DFT results

[LDA] Cd₆SeSTe₄ in P3, trigonal: volume = 30.5 Å³ per atom
[r2SCAN+rVV10] Ti2SeTe3 in P3m1: formation energy = -0.83 eV per atom
[HSEsol] calcite-type ScBO3 in R-3c: calculated smallest direct gap = 6.310 eV
[GGA-PBE] CdHgIn2Al2O8 in Pm, -2.4% biaxial strain in the (001) plane, other dimensions held: electron effective mass = 0.21 electron masses